Fe5Ni (Cmmm)
functional: PET-OMat-S (machine-learned potential)
bulk modulus: 146 GPa

CoGeNi (P3m1, no. 156), cell parameters taken from PdNiGe
functional: BLYP
calculated band gap: 0.00 eV